DFT results

NPdZr2 in R3m, rhombohedral
functional: DFT-HSE06
formation energy: -1.19 eV/atom

V5Cr3 in R32
functional: DFT-PBEsol
longitudinal speed of sound in a polycrystal: 6.454 km/s
transverse speed of sound in a polycrystal: 2.637 km/s
elastic Debye temperature: 383.4 K

Ca3Mg in Pm-3m, cubic
functional: WC
calculated band gap: 0.00 eV

Sc2Te in P6_3mc, hexagonal
functional: DFT-PBEsol
density of states within about 0.2 eV of the Fermi level: 1.363 states/eV per atom
shear modulus (Hill average): 24.27 GPa
Young's modulus (Hill average): 64.12 GPa
elastic constant C11: 80.07 GPa
elastic constant C12: 46.03 GPa
elastic constant C13: 46.43 GPa